[r2SCAN] amorphous oxide of In and Ga in the atomic ratio 1:1, O atom (bonded to 1 In and 2 Ga; 3.14 Å from the defect) at an O vacancy (charge 0; the missing O was bonded to 2 In and 1 Ga; nearest metals In at 1.8 Å, In at 2.3 Å, Ga at 3.0 Å, Ga at 3.1 Å and Ga at 3.3 Å) (remark: such values missed their lab check; a learned potential made the glass): C_Q(¹⁷O) = 5.43 MHz, quadrupole asymmetry parameter η = 0.86
[r2SCAN+rVV10//rev-vdW-DF2] the reaction MoO2(NH)Br2* → MoO2(NH)Br* + Br* on Mo/N-terminated β-Mo2N(001) (remark: the same calculation in rev-vdW-DF2 missed its lab check): forward activation barrier from the adsorbed reactant = 0.01 eV
[r2SCAN] diamond-cubic Ge (space group Fd-3m), As on Ge's site next to P on Ge's site, at the measured lattice, charge 0: Ge Bader charge averaged over 3 atoms located 2.6 Å from the center of the defect = 0.18 e, Ge Bader charge averaged over 3 atoms located 3.7 Å from the center of the defect = 0.10 e, Ge Bader charge averaged over 3 atoms located 4.4 Å from the center of the defect = 0.03 e, Ge Bader charge averaged over 2 atoms located 4.5 Å from the center of the defect = 0.00 e, Ge Bader charge averaged over 3 atoms located 5.0 Å from the center of the defect = 0.01 e
[r2SCAN+rVV10] ZrO₂ (polar orthorhombic, No. 29) doped with Sc on 12.5% of cation sites and F on 6.25% of anion sites, no applied stress, random alloy modelled by one Zr₂₈Sc₄O₆₀F₄ SQS, single-domain, axis convention: 1 the longest axis, 3 parallel to P on the fluorite-referenced branch (remark: not checked against measurements): e33 = -1.33 C/m², e31 = -1.45 C/m², e32 = -1.68 C/m², e15 = -0.28 C/m², e24 = 0.59 C/m²